{"formula": "Al2O2(CO3)", "sg": "P-1", "xc": "r2SCAN+rVV10", "density [g/cm³]": 2.99, "energy above competing phases [meV/atom]": 35, "cohesive energy [eV/atom]": 6.27}
{"formula": "LuOsPd", "sg": "P3", "xc": "r2SCAN", "net magnetic moment [μB/atom]": 0.00}
{"formula": "LaRhB", "sg": "C2/m", "xc": "r2SCAN", "volume [Å³/atom]": 18.8}
{"formula": "Ca3Y2Sb4", "sg": "P21/c", "xc": "r2SCAN", "density [g/cm³]": 4.81}
{"formula": "MgSe", "sg": "P-43m", "xc": "a fit to the RPA's screening (on r2SCAN's bands)", "inverse range of the screening [Å⁻¹]": 1.12}
{"formula": "Ti2CrSn4", "sg": "C2/m", "xc": "r2SCAN", "volume [Å³/atom]": 22.0}
{"formula": "Mn6UO12", "sg": "P-1", "xc": "r2SCAN", "bulk modulus [GPa]": 118}
{"formula": "Nb2O3", "sg": "R-3", "xc": "r2SCAN", "computed least direct gap [eV]": 0.38}
{"formula": "Fe5BeB2", "sg": "I4/mcm", "case": "(001) surface, another cut", "xc": "r2SCAN", "surface energy [J/m2]": 2.76}
{"formula": "BaV2S5", "sg": "Pmmn", "xc": "r2SCAN+rVV10", "density [g/cm³]": 3.70, "energy above competing phases [meV/atom]": 126, "cohesive energy [eV/atom]": 4.77}
{"formula": "Pa2CrSi2", "sg": "Cmcm", "xc": "r2SCAN", "net magnetic moment [μB/atom]": 0.00}
{"formula": "Sr2TiVN4", "sg": "P4mm", "case": "double counting: fixed, bands: pbesol, kelvin: 600", "xc": "PBEsol+DMFT at 600 K with a fixed double counting", "magnetic ions' share of the states at the poorer edge of the gap by DMFT, taken as 0 if there is no gap or a wide band sets it [%]": 0.00}